According to MACE-MPA-0 (machine-learned potential), tetragonal HfZrN₂O [I4mm] (uniaxial strain ∥ [110]: +0.5%) has an energy relative to the unstrained cell of 0.268 meV/atom and a uniaxial stress, positive in tension of 0.962 GPa.
According to EAM (force field), FePt2Ni [P4/mmm] (-0.75% uniaxial strain along [001]) has an energy relative to the unstrained cell of 0.123 meV/atom and a uniaxial stress, positive in tension of -0.403 GPa.
At the optB88-vdW level, V5Mo [P-3m1] (+2.4% biaxial strain in the (0001) plane) (remark: doubtful) shows an energy relative to the unstrained cell of 5.303 meV/atom.
At the PBEsol level, orthorhombic MgZn₂S₂Te [Imm2] (uniaxial strain ∥ [100]: -0.8%) shows an energy relative to the unstrained cell of 0.379 meV/atom and a uniaxial stress, positive in tension of -0.582 GPa.
According to PBEsol, monoclinic SrBiBS₄ [C2/m] (-1.2% (100) biaxial strain) has an energy relative to the unstrained cell of 1.934 meV/atom and a mean in-plane stress, positive in tension of -1.206 GPa.
According to r2SCAN, trigonal ordered AlAs₀.₅Sb₀.₅ [P3m1] (-0.5% (0001) biaxial strain) has an energy relative to the unstrained cell of 0.591 meV/atom and a mean in-plane stress, positive in tension of -0.735 GPa.
According to PET-OMAD-S (machine-learned potential), zinc-blende CdS [F-43m] (+1.5% uniaxial strain along [111]) has an energy relative to the unstrained cell of 1.173 meV/atom and a uniaxial stress, positive in tension of 1.017 GPa.
According to PBEsol, rhombohedral BaSrSe₂O₆ [R3̄] (under uniaxial strain of +1.5% in the [11̄00] direction, other dimensions fixed) has an energy relative to the unstrained cell of 1.252 meV/atom and a uniaxial stress, positive in tension of 1.505 GPa.